Relaxed structures from a DFT study of the gas-phase ligand exchange SiF2(CH3)2 + Al(CH3)3 → SiF(CH3)3 + Al(CH3)2F

They can include metastable forms and fragments. Learned potentials proposed many of the starting structures.

The products' complex (1 Al, 5 C, 2 F, 15 H and 1 Si atoms, singlet), relaxed in ωB97X-D3(BJ):
24
pbc="F F F"
C -0.147 -0.666 -2.239
H -1.244 -0.675 -2.329
H 0.277 -0.556 -3.25
H 0.182 -1.629 -1.822
Si 0.42 0.723 -1.16
C -0.211 2.378 -1.706
H -1.305 2.369 -1.826
H 0.052 3.165 -0.982
H 0.234 2.649 -2.677
F 0.852 -1.863 0.613
F -0.363 0.496 0.319
Al -0.359 -1.082 1.506
C 2.226 0.719 -0.772
H 2.474 1.498 -0.034
H 2.81 0.918 -1.686
H 2.523 -0.259 -0.368
C -2.159 -1.772 1.201
H -2.935 -1.06 1.532
H -2.332 -2.711 1.755
H -2.344 -1.992 0.136
C 0.242 -0.285 3.182
H 0.373 -1.048 3.969
H 1.213 0.227 3.069
H -0.48 0.454 3.571

The reactants' complex (1 Al, 5 C, 2 F, 15 H and 1 Si atoms, singlet), relaxed in ωB97X-D3(BJ):
24
pbc="F F F"
C -0.194 -2.164 -1.276
H -0.356 -2.814 -0.403
H -0.354 -2.758 -2.189
H 0.851 -1.82 -1.26
Si -1.35 -0.738 -1.242
C -1.199 0.527 -2.564
H -0.179 0.939 -2.59
H -1.423 0.08 -3.546
H -1.905 1.354 -2.392
F -1.16 0.03 0.202
F -2.855 -1.261 -1.161
Al 0.538 0.583 1.278
C 0.961 -1.176 2.051
H 1.447 -1.87 1.345
H 1.652 -1.06 2.905
H 0.062 -1.68 2.449
C 1.604 1.192 -0.268
H 1.153 2.057 -0.785
H 1.807 0.414 -1.025
H 2.595 1.529 0.089
C -0.299 1.943 2.413
H -1.084 1.521 3.063
H 0.444 2.415 3.081
H -0.758 2.758 1.826
